According to harmonic transition-state theory on rev-vdW-DF2, the reaction Rh(EtCp)(cod)* → Rh(EtCp)* + cod* on Rh(211) precovered with 7.9 O per nm² (1.78 nm² cell, cod: 1,5-cyclooctadiene) (remark: this method missed its lab check on clean surfaces' barriers; the layer rearranges into a higher form than its reference, and a lower one may exist; DFT didn't follow the whole path; may be too fast, as any rise to the separated fragments isn't counted) has a lg(k_fwd/s⁻¹) at 200 °C of -3.7, a lg(k_fwd/s⁻¹) at 300 °C of -0.6, a lg(k_fwd/s⁻¹) at 400 °C of 1.6 and a log10 of the reactive sticking probability at 300 °C, assuming no blocking by the layer of -5.8.

According to harmonic transition-state theory on r²SCAN+rVV10//rev-vdW-DF2, the reaction CH2CC(O)O* + O* → CHCC(O)O* + OH* on Ir(100) (remark: the same calculation in rev-vdW-DF2 missed its lab check on barriers) has a log10 of the forward rate constant in s⁻¹ at 200 °C, per site at unit coverages of 2.1, a log10 of the forward rate constant in s⁻¹ at 300 °C, per site at unit coverages of 3.9, a log10 of the forward rate constant in s⁻¹ at 400 °C, per site at unit coverages of 5.1 and a log10 of the reverse rate constant in s⁻¹ at 300 °C, per site at unit coverages of 1.8.